Simulation summary

* ordered ZnS0.5Se0.5 in R3m, no. 160, (11-20) facet, film 5.8 angstroms in thickness: RPBE calculated energy gap 2.41 eV
* MgCdSe2 in P3m1, (11-20) surface, 10.7 Å film: DFT-LDA (remark: doubtful: it includes the strain energy of another functional's geometry) surface energy γ 0.50 J m-2
* Y2Sc2InN5 in R3m, no. 160: DFT (PBEsol) (remark: doubtful: it includes the strain energy of another functional's geometry) enthalpy of formation -1.51 eV per atom
* HfVS4 in P2/m, no. 10, 2D form, 1 layer thick: DFT (PBE) (remark: doubtful: it includes the strain energy of another functional's geometry) enthalpy of formation -1.21 eV per atom
* ordered Ga0.5Sc0.5N in P4/mmm, no. 123: DFT (PBE) V/N 10.8 Å3/atom
* Zn6Se2STe3 in P31m, no. 157: Stillinger-Weber (force field) V/N 25.2 Å3/atom
* Mn2CdSi in P4/mmm, no. 123, (110) facet, film 7.7 angstroms in thickness: DFT-LDA electronic density of states near the Fermi level (within about 0.2 eV) 0.749 states/eV per atom, electron spin polarization in an energy window around E_F -5.57 %, largest on-site spin moment 2.511 μ_B
* Cu3Al4 in C2/m, Ga substituting for Al (next to 5 Al and 7 Cu), 1 in 20: r2SCAN meta-GGA (remark: doubtful: it includes the strain energy of another functional's geometry) substitutional energy 0.23 eV